ωB97M-V//PBE0-D3(BJ) run on gas-phase reaction SnH2Cl2 → SnH2Cl + Cl finished: bond dissociation enthalpy at 298 K = 381.6 kJ/mol, Gibbs energy of reaction at 298 K and 1 bar = 341 kJ/mol, Gibbs energy of reaction at 500 K and 1 bar = 312 kJ/mol, Gibbs energy of reaction at 700 K and 1 bar = 284 kJ/mol
ωB97M(2)//PBE0-D3(BJ) run on gas-phase reaction SiCl2(thf) → SiCl2 + THF, thf: tetrahydrofuran (remark: not checked against measurements) finished: bond dissociation enthalpy at 298 K = 80.0 kJ/mol
ωB97M-V//PBE0-D3(BJ) run on gas-phase reaction Si(CF3)Cl3 → SiCl3 + CF3 finished: bond dissociation enthalpy at 298 K = 361.0 kJ/mol, Gibbs energy of reaction at 298 K and 1 bar = 305 kJ/mol, Gibbs energy of reaction at 500 K and 1 bar = 265 kJ/mol, Gibbs energy of reaction at 700 K and 1 bar = 227 kJ/mol
PBE0-D3(BJ) run on gas-phase reaction TiF4 → TiF3 + F finished: bond dissociation enthalpy at 298 K = 543.2 kJ/mol, reaction entropy at 298 K and 1 bar = 153 J/(mol K)